DFT results

Task: estimate the MACE-MPA-0 (machine-learned potential) result for Yb2Eu2Bi2O [I4/mmm, tetragonal] ((001)-plane biaxial strain: +4.5%, cell clamped out of plane).
Answer: E_strained − E_unstrained 42.01 meV per atom and average in-plane stress (tensile positive) 4.592 GPa

Task: estimate the r²SCAN result for HfScIr2 [P42/mmc] (+3.6% uniaxial strain along [100], other dimensions held).
Answer: E_strained − E_unstrained 13.16 meV per atom and uniaxial stress (+ tensile, − compressive) 7.833 GPa

Task: estimate the SG4 result for antiperovskite Li3SeH (biaxially strained by +1% in the (111) plane).
Answer: E_strained − E_unstrained 0.528 meV per atom and average in-plane stress (tensile positive) 1.040 GPa

Task: estimate the PBEsol result for Na2BePbP2 [P3m1, trigonal] (biaxially strained by -2% in the (0001) plane).
Answer: E_strained − E_unstrained 7.769 meV per atom and average in-plane stress (tensile positive) -2.873 GPa

Task: estimate the vdW-DF-C09 result for Ba2Ge2AsP3 [C2, monoclinic] (-1.6% [001] uniaxial strain).
Answer: E_strained − E_unstrained 1.540 meV per atom and uniaxial stress (+ tensile, − compressive) -1.177 GPa

Task: estimate the MACE-MPA-0 (machine-learned potential) result for In2Ga2P3Sb [Cm, monoclinic] (biaxially strained by -1.5% in the (010) plane).
Answer: E_strained − E_unstrained 3.889 meV per atom and average in-plane stress (tensile positive) -1.610 GPa

Task: estimate the PET-MAD-S 1.6 (machine-learned potential) result for Ni2In [Pnma, orthorhombic] (ε = +1.5% along [001], all other strain components zero).
Answer: E_strained − E_unstrained 2.111 meV per atom and uniaxial stress (+ tensile, − compressive) 3.248 GPa

Q: What does PBEsol give for silicon(IV) oxide [P6322, hexagonal] (ε = -3% along [1-100], all other strain components zero)?
A: The E_strained − E_unstrained is 3.170 meV per atom and the uniaxial stress (+ tensile, − compressive) is -2.036 GPa.